[LDA] WMo2C3 (P-6m2), (11-20) surface, 4.3 Å film: WF = 4.63 eV
[GGA-PBE] tetragonal rutile vanadium(IV) oxide (001) surface, 5.7 Å film: WF = 4.86 eV [lab value: VO2 (P21/c): work function = 4.81 eV]
[rev-vdW-DF2] IrNiGeSi (Pmc21), (010) surface, 11.8 Å film: WF = 5.04 eV
[LDA] Mg2 N4 Si1 Sn1 (100) surface (I-4), 9.5 Å film: WF = 5.69 eV
[GGA-PBEsol] YGe3 (Cmcm), (001) surface, 5.8 Å film: WF = 4.04 eV
[GGA-PBE] elemental iron (111) surface (Fm-3m), 13.8 Å film (remark: doubtful): WF = 5.16 eV [lab value: Fe (Im-3m): work function = 4.3 eV (single crystal, (111) face)]
[r²SCAN] TiSi, (010) film, about 9 Å thick, with Cu for the outermost Si: WF = 4.08 eV
[r²SCAN] CeSn3, (111) film, about 8 Å thick, with Y for the outermost Ce: WF = 4.05 eV
[GGA-PBE] Rh1 Ru1 (11-20) surface (R-3m), 5.3 Å film: WF = 4.43 eV
[LDA+SOC] Al1 Mo1 W1 (100) surface (I4mm), 8.1 Å film: WF = 4.33 eV
[GGA-PBEsol] Al2SeS, Cd substituting for Al (next to 1 Al and 3 S) in a sheet, 12.5% Cd (remark: doubtful): WF = 6.04 eV
[PW91] Ba1 O4 Ru1 Sr1 (100) surface (I4mm), 9.7 Å film: WF = 2.74 eV
[GGA-PBEsol] half-Heusler TiFeSb (110) surface, 8.3 Å film: WF = 4.16 eV
[r²SCAN] Al6 Lu1 Th1 (11-20) surface (P-6m2), 9.4 Å film: WF = 3.77 eV
[LDA] osmium(IV) sulfide (100) surface (Pnnm), 4.5 Å film: WF = 5.26 eV
[PW91] L12 MnPt3 (Pm-3m), (111) surface, 6.7 Å film: WF = 5.27 eV
[r²SCAN+rVV10] Au1 Ga2, (111)-cut slab, about 14 Å thick, with Sb for the outermost Ga: WF = 4.43 eV
[r²SCAN] corundum-type dititanium trioxide (0001) surface (R-3c), 4.6 Å film: WF = 3.06 eV [lab value: Ti2O3 (R-3c): work function = 3.9 eV (single crystal, (10-12) face, UHV cleaved)]
[GGA-PBE] GeSb2Te4 (R-3m), (10-11) surface, 11.0 Å film: WF = 4.34 eV
[GGA-PBE] Mo1 Ta6 (001) surface (C2/m), 21.7 Å film: WF = 3.83 eV
[BLYP] ThSi2-type barium digermanide (110) surface, 8.3 Å film: WF = 2.49 eV
[LDA] ordered W₀.₅Mo₀.₅Si₂, (100)-cut slab, about 8 Å thick ({001} on the underlying tetragonal axes), with Al for the outermost Si: WF = 3.25 eV
[GGA-PBE] Ni1 Pd1 Si2 (100) surface (Pmn2₁), 5.1 Å film: WF = 4.50 eV
[LDA] fcc nickel (111) surface, 16.3 Å film: WF = 5.43 eV [lab value: work function = 5.2 eV ((111) face)]